the aqueous cleavage of the Al-O bond of Al(OH)2(H2O)-OSi(OH)3 (a cluster model of a silicate of Al) by HCl, 3 further explicit waters, etchant at 1 mol/L, its parts already together, a path on which the metal first binds the new group
functional: r²SCAN-D4/SMD//B3LYP-D4
remark: this method missed its lab check; the change with temperature is unreliable; the metal has fewer neighbors than in many solids, so may react far more easily than its film; the metal may hold too few waters; ωB97M-V's barriers on metals are below measured ones; forms with a further bridge, which can be much lower, were left out
base-10 logarithm of the per-bond Eyring rate in s⁻¹ at 80 °C and a pre-associated etchant concentration of 1 mol L⁻¹: 5.9